Calculated properties

LDA predicts that a neutral Pt-on-S antisite (next to 3 Nb) in PtNb2S4Se2 [C2/m] (27-atom cell, from the pure elements) (remark: doubtful: it includes the strain energy of another functional's geometry) has a formation energy of 2.37 eV.